Simulation summary

compound	symmetry	functional	result
Ba6Br3CuPt2	C2/m, no. 12	r2SCAN+rVV10	electrons per atom (filled shells, Br 4p) 5.8; band centre from the Fermi level (filled shells, Br 4p) -5.43 eV
As8Hf5Sc3	R-3m, no. 166	r2SCAN	electrons per atom (filled shells, Sc 3d) 1.9; band centre from the Fermi level (filled shells, Sc 3d) -3.22 eV; electrons per atom (filled shells, Hf 5d) 3.0; electrons per atom (filled shells, As 4s) 1.5; band centre from the Fermi level (filled shells, As 4s) -12.00 eV; electrons per atom (filled shells, As 4p) 3.9